Cl₆CsTl₂V (R-3) by r2SCAN+U+rVV10 => site-projected magnetic moment of V 1.76 Bohr magnetons
Ge₄La₃Pd₄ (Immm) by DFT-r2SCAN => electronic DOS at the Fermi energy 0.64 per eV per atom
BaIn₆Pd₄ (P-6m2) by DFT-r2SCAN => modulus of elasticity in shear 33.0 GPa, Young modulus 87.7 GPa, Poisson's ratio 0.33, volumetric mass density 8.73 g/cm^3, K 85.8 GPa, AU 0.06
Ag9Ge2O8I (C2/m) by DFT-r2SCAN => average partial charge on silver by Bader partitioning 0.57 e, average partial charge on germanium by Bader partitioning 2.41 e, average partial charge on oxygen by Bader partitioning -1.19 e, average partial charge on iodine by Bader partitioning -0.47 e